DFT results

At the HSE06-D3(BJ)//r²SCAN+rVV10 level, the reaction [C4H9S]* + Ru(EtCp)2 → EtCp* + [C4H9S]Ru(EtCp) (Ru(EtCp)2 = bis(ethylcyclopentadienyl)ruthenium) at a full inhibitor layer of butanethiol (bound by BuSH + OH* → C4H9S* + H2O; 5.6 per nm²) on Cu2O(100) with 5.6 bridging OH per nm² (a model of copper's native oxide) (1.43 nm² cell) (remark: not checked against measurements; a surface atom is drawn up, over an unknown barrier; an inhibitor lifts off the surface, over an unknown barrier; crowded by its periodic images; from a constrained structure, not a true saddle) shows an Ea from the adsorbed state of 6.87 eV.
According to LAK on r²SCAN geometries, an In atom (bonded to 5 O; 3.96 Å from the defect) at an O vacancy (charge +2; the missing O was bonded to 1 Ga and 2 Zn; nearest metals Zn at 2.2 Å, Ga at 2.3 Å, Zn at 2.5 Å, Zn at 3.1 Å and Ga at 3.7 Å) in low-density non-crystalline InGaZnO₄ (mass density 5.53 g/cm³) (remark: such values missed their lab check, which had only other elements; a learned potential made the glass) has an indium-115 quadrupolar coupling C_Q of -253 MHz.
According to scalar-relativistic Hartree-Fock, an isolated pair of neutral Na and Nb atoms (lowest electronic state found, relative to the separate atoms) (remark: not checked against measurements) has an interatomic potential at 1.1 Å of 60.09 eV, an interatomic potential at 1.2 Å of 40.74 eV, an interatomic potential at 1.3 Å of 27.58 eV, an interatomic potential at 1.4 Å of 18.79 eV, an interatomic potential at 1.5 Å of 12.99 eV and an interatomic potential at 1.6 Å of 9.176 eV.
At the HSE06 ΔSCF on r²SCAN+rVV10 geometries level, a surface O atom (bonded to Si, and to In of the adsorbate; accepting an H bond from O; 0.3 Å below the adsorbate-free surface's top heavy atom) beside the adsorbed product of the step O-InMe2* + O3 → O-InMe(CH2-OOOH)* (earlier: InMe3 binds at O-H and loses Me as CH4) on α-cristobalite SiO2(101) with 4.9 single silanols per nm² (coverage 0.61 per nm²) (remark: its lab check passed, but had no case like this; the product may have lower forms) shows a BE(O 1s) relative to E_vac of the surface prior to adsorption (single-line experimental calibration) of 536.46 eV and an O 1s core-level shift with respect to the substrate line of -1.49 eV.
At the RPBE//r²SCAN+rVV10 level, the reaction ZnEt2 → C4H9Zn* + H* (by C-H scission; ZnEt2 = diethylzinc) on clean Mo(110) (slab cell with a surface area of 1.12 nm²) (remark: r2SCAN+rVV10 missed its lab check on barriers) shows an Ea from the adsorbed state of 0.18 eV and a TS energy relative to separated reactants of -0.19 eV.
According to RPBE, Ni6 cluster on Ru(0001) (lowest-energy isomer identified, without surface reaction) (remark: the same calculation in r2SCAN+rVV10 missed its lab check) has an energy gain per atom on clustering of isolated adatoms (positive if clustering is favourable) of 0.33 eV, an E_detach (one atom to an isolated adatom) of 0.57 eV, a ΔE per atom relative to bulk metal of 0.20 eV, a binding energy per atom relative to free atoms (positive = bound) of 3.93 eV, a splitting energy into 4-atom + 2-atom adsorbed clusters of 0.94 eV and a splitting energy into 3-atom + 3-atom adsorbed clusters of 0.78 eV.
At the ωB97M-V without VV10//ωB97X-D3(BJ) level, gaseous SiF3(StBu) (name: (tert-butanethiolato)trifluorosilane) shows a net dipole moment of 3.25 D.
According to r²SCAN, wurtzite-type AlN with beryllium substituted on 8.33% and tin on 8.33% of the cation sites (fully relaxed, single Al₄₀Be₄Sn₄N₄₈ SQS) has an ε11^S (static, ⊥ c) of 8.62 and a clamped static relative permittivity along the c axis of 10.36.
At the scalar-relativistic LDA level, an isolated neutral O–Hf atom pair (vs. Ecm, classical scattering on the repulsive part of V(r), lowest state found) (remark: not checked against measurements) shows a momentum-transport cross section for collisions at 100 eV of 2.66 Å², a momentum-transport cross section for collisions at 300 eV of 1.69 Å², a momentum-transport cross section for collisions at 1000 eV of 0.897 Å² and a momentum-transport cross section for collisions at 3000 eV of 0.437 Å².
According to r²SCAN on r²SCAN+rVV10 geometries, a C atom (bonded to 3 H and Al, and to Ru of the surface; one of 2 alike) of intact adsorbed AlMe3 on pristine RuAl(110) (surface coverage 1.00 nm⁻²) has a ground-state q_Bader(C) of -0.59 e, a Bader charge of C with the core hole (hole charge included) of -1.27 e and an increase in the adsorbate's Bader electron population with the core hole (an overestimate of the charge transfer) of 0.58.
According to RPBE, tantalum replacing cobalt (Ta_Co) in B20 cobalt monosilicide in P2₁3 (remark: not checked against measurements) has a lowest principal elastic dipole moment (positive sign: defect expands the lattice) of 16.5 eV, a median of the three elastic dipole tensor eigenvalues (positive when the crystal tends to expand) of 16.5 eV and a highest principal component of the elastic dipole tensor, P_max (positive for expansion of the host) of 21.3 eV.
According to LDA, wurtzite GaN doped with 16.7% La on the cation sites ((0001) epitaxial film, biaxial strain of +1%, alloy modelled by one Ga₄₀La₈N₄₈ SQS, spatially uniform P reversal passing through hexagonal BN-like layers) (remark: the same calculation in r2SCAN+rVV10 missed its lab check; real films switch at far lower fields) has an ideal coercive field from the steepest point of the switching energy profile, forward of 36.5 MV/cm and an Ec (intrinsic, max. path slope, backward) of 37.3 MV/cm.